DFT results

Q: What does PBEsol give for Rb2Li2ThO4 in C2/m (+0.75% biaxial strain in the (010) plane) (remark: without LO-TO splitting)?
A: The maximum zone-center phonon frequency (no LO-TO splitting) is 559 1/cm.

Q: What does PET-OMat-S (machine-learned potential) give for orthorhombic AlNbV in Imma (remark: without LO-TO splitting)?
A: The maximum zone-center phonon frequency (no LO-TO splitting) is 484 1/cm.

Task: estimate the r2SCAN result for monoclinic BrClFr in C2/m (remark: without LO-TO splitting).
Answer: maximum zone-center phonon frequency (no LO-TO splitting) 235 1/cm

Q: What does Hartree-Fock give for hexagonal CaH<sub>6</sub>LuNa in P-6 (at 2.5 GPa) (remark: without LO-TO splitting)?
A: The maximum zone-center phonon frequency (no LO-TO splitting) is 1341 1/cm.

Task: estimate the PBEsol result for orthorhombic Fe<sub>2</sub>Pt in Cmmm (on the lattice of Fe2Co) (remark: without LO-TO splitting).
Answer: maximum zone-center phonon frequency (no LO-TO splitting) 361 1/cm

Q: What does HSE06 give for rhombohedral ordered Ta<sub>0.8</sub>Nb<sub>0.2</sub> in R-3m (remark: without LO-TO splitting)?
A: The maximum zone-center phonon frequency (no LO-TO splitting) is 173 1/cm.

Task: estimate the r2SCAN result for monoclinic Al₂TeSSe in Cc, No. 9 (remark: without LO-TO splitting).
Answer: maximum zone-center phonon frequency (no LO-TO splitting) 465 1/cm

Q: What does WC give for orthorhombic CaS<sub>2</sub> in Immm (remark: without LO-TO splitting)?
A: The maximum zone-center phonon frequency (no LO-TO splitting) is 363 1/cm.

Task: estimate the r2SCAN result for monoclinic BrCIN<sub>2</sub>Sr<sub>2</sub> in Cm (remark: without LO-TO splitting).
Answer: maximum zone-center phonon frequency (no LO-TO splitting) 2027 1/cm

Q: What does HSE06 give for trigonal BaO<sub>8</sub>SnV<sub>2</sub> in P-3m1 (remark: without LO-TO splitting)?
A: The maximum zone-center phonon frequency (no LO-TO splitting) is 1005 1/cm.

Q: What does PBEsol give for rhombohedral GaIn<sub>3</sub>Mg<sub>2</sub>O<sub>8</sub> in R-3m (-3.6% biaxial strain in the (11-20) plane, other dimensions held) (remark: without LO-TO splitting)?
A: The maximum zone-center phonon frequency (no LO-TO splitting) is 675 1/cm.

Q: What does PET-OMat-S+D3(BJ) (machine-learned potential) give for monoclinic AlAuS<sub>2</sub> in P2/c (remark: without LO-TO splitting)?
A: The maximum zone-center phonon frequency (no LO-TO splitting) is 443 1/cm.

Task: estimate the rVV10 result for rhombohedral Ga<sub>2</sub>PbSe<sub>2</sub>Sn in R3m (remark: doubtful: the cells may differ in a second way, such as a distortion that only some of them made, so their differences needn't come from the stated change; without LO-TO splitting).
Answer: maximum zone-center phonon frequency (no LO-TO splitting) 245 1/cm

Q: What does r2SCAN give for Ni6Ga4AlSi in I4/mmm (remark: without LO-TO splitting)?
A: The maximum zone-center phonon frequency (no LO-TO splitting) is 359 1/cm.

Task: estimate the SevenNet-0 (machine-learned potential) result for tetragonal SbTa<sub>2</sub>Ti in P4<sub>2</sub>/mmc (remark: without LO-TO splitting).
Answer: maximum zone-center phonon frequency (no LO-TO splitting) 229 1/cm

Task: estimate the HSE06 result for cubic Cs<sub>2</sub>F<sub>6</sub>GaNa in Fm-3m (remark: without LO-TO splitting).
Answer: maximum zone-center phonon frequency (no LO-TO splitting) 495 1/cm

Q: What does PBEsol give for half-Heusler AsLiZn in F-43m (remark: without LO-TO splitting)?
A: The maximum zone-center phonon frequency (no LO-TO splitting) is 333 1/cm.

Q: What does r2SCAN give for Lu3AlC2F4 in Cm (on the lattice of Lu3ScC2F4) (remark: without LO-TO splitting)?
A: The maximum zone-center phonon frequency (no LO-TO splitting) is 696 1/cm.

Q: What does MACE-MPA-0 (machine-learned potential) give for TlSe-type In<sub>0.5</sub>Ga<sub>0.5</sub>Te (at 1 GPa) (remark: without LO-TO splitting)?
A: The maximum zone-center phonon frequency (no LO-TO splitting) is 213 1/cm.

Q: What does PBEsol give for hexagonal InSc<sub>3</sub> (remark: without LO-TO splitting)?
A: The maximum zone-center phonon frequency (no LO-TO splitting) is 248 1/cm.

Q: What does r2SCAN give for rhombohedral GeTe (+1% uniaxial strain along [1-100], other dimensions held) (remark: without LO-TO splitting)?
A: The maximum zone-center phonon frequency (no LO-TO splitting) is 156 1/cm.
In the lab, unstrained GeTe (rhombohedral, R3m) shows a highest zone-centre phonon of 122 cm⁻¹ (A1 mode, Raman).

Task: estimate the PET-OMat-S (machine-learned potential) result for tetragonal CuMn<sub>2</sub>Si in P4/mmm (remark: without LO-TO splitting).
Answer: maximum zone-center phonon frequency (no LO-TO splitting) 330 1/cm

Q: What does PBEsol give for trigonal Al<sub>3</sub>Bi<sub>2</sub>P in P3m1 (remark: without LO-TO splitting)?
A: The maximum zone-center phonon frequency (no LO-TO splitting) is 409 1/cm.

Q: What does LDA give for SnGe5 in Imm2 (+3% biaxial strain in the (010) plane) (remark: without LO-TO splitting)?
A: The maximum zone-center phonon frequency (no LO-TO splitting) is 270 1/cm.